Calculated properties

r2SCAN predicts that a (110)-oriented surface of Rb₂TeO₂F₄ [C2/m, no. 12] (10.4 Å slab) has a calculated band gap of 3.99 eV.
HSE06 gives a (010)-oriented surface of IrSbP [P2₁/c, no. 14] (9.3 Å slab) a calculated band gap of 0.00 eV.
PBEsol gives intermetallic Y₆MnSn₂ [P6̄2m, no. 189] a calculated band gap of 0.00 eV.
HISS+SOC gives In2SnTeO8 [Cmmm] a calculated band gap of 3.55 eV.
BEEF-vdW gives the indium zirconium fluoride In₂ZrF₆ [C2/m, no. 12] a calculated band gap of 3.34 eV.
r2SCAN gives a sheet of W2SnS4Se2 a calculated band gap of 0.58 eV.
PBEsol predicts that a (101)-oriented surface of intermetallic Ti₄CoSn [P4/mcc, no. 124] (4.0 Å slab) has a calculated band gap of 0.00 eV.
HISS+SOC predicts that a (100) film of AgZn2GaS4 (about 11 Å thick ({110} on the underlying tetragonal axes), with Te for the outermost S) has a calculated band gap of 2.20 eV.